DFT results

Formula; Symmetry; Functional; V/N [A^3/atom]
Ag4TiGeS6; P1; HSE06; 23
RbBaSrO6I; R3; MACE-MPA-0 (machine-learned potential); 19